Simulation summary

Task: estimate the r2SCAN result for KNbO3 in Amm2 (at 10 GPa) (remark: doubtful).
Answer: orientationally averaged effective hole mass (harmonic average) 1.425 mₑ